Computed values

crystal & space group & system & theory & remark & result \\
\hline
Co$_2$PAs & Pmc2$_1$ & (001) plane strained biaxially by -1.2% & DFT (PBEsol) & - & N(E) within ~0.2 eV of E$_F$ 0.507 states/eV per atom; total energy per atom referenced to zero strain 3.376 meV per atom; mean in-plane stress (negative in compression) -3.789 GPa \\
LiAlW2O8 & P2 & -2.25% biaxial strain in the (100) plane & DFT (PBEsol) & - & theoretical E$_g$ 3.07 eV \\
Ba2PbSnO6 & P4/mmm & - & DFT (PBE) & - & ΔH$_f$ -1.91 eV per atom \\
ZnMnS$_2$ & Cm & (001) plane strained biaxially by -0.5% & HSE06 hybrid DFT & - & net magnetization 0.00 Bohr magnetons per atom \\
Zr2Ti2CoPt & C2/m & - & DFT (PBEsol) & - & ΔH$_f$ -0.57 eV per atom \\
TiZrS$_2$Se$_2$ & - & 2D form, uniaxial strain of +2% in the sheet plane, transverse to the shortest primitive vector & DFT (PBE) & - & ionization energy 5.64 eV \\
HgCdSeTe & Pmm2 & - & HSE06 hybrid DFT & - & theoretical E$_g$^dir 0.211 eV \\
Nb$_2$V$_4$N$_3$ & C2/m & - & DFT (PBE) & - & mass per unit volume 6.885 g/cm^3; mean distance to the closest neighbouring atom 2.032 Å; lattice parameter along the a axis 5.071 Å; b-axis lattice constant 8.717 Å; c lattice constant 4.715 Å; cell angle beta (conventional cell) 92.73 ° \\
epsilon-Ag2V4O11 & C2/m & - & PBE+U & - & maximum spin magnetic moment on a single atom 0.000 μB \\
ZnHgCdS$_3$ & P3m1 & (0001) plane strained biaxially by -2% & PBE+D3(BJ) & - & volume 22.8 Å³/atom \\
AlNbWN$_3$ & P-62c & - & PET-OMAD-S (machine-learned potential) & - & Voigt–Reuss–Hill shear modulus 77.57 GPa; Young's modulus E in the Hill approximation 213.5 GPa; highest phonon frequency at q = 0 for the cell used in the calculation 794.1 1/cm; total-energy difference E − E(ordered P-6) 10.26 meV per atom \\
Ru$_9$MoNb$_2$ & P4/mmm & -4.5% (110) biaxial strain, out-of-plane dimension fixed & DFT (PBE) & - & theoretical E$_g$ 0.00 eV \\
AlB$_3$Sb$_4$ & P-6m2 & - & DFT (PBE) & - & N(E) within ~0.2 eV of E$_F$ 0.323 states/eV per atom \\
HfSi$_3$O$_8$ & P-4m2 & 12 GPa & DFT (PBE) & - & theoretical E$_g$ 4.10 eV \\
Mo$_4$S$_3$Se$_3$Te$_2$ & P3m1 & - & optB88-vdW & doubtful: it includes the strain energy of another functional's geometry & ΔH$_f$ -0.60 eV per atom \\
TlYO$_3$ & R32 & - & DFT (PBE) & - & Debye temperature from elastic wave velocities 305.6 K \\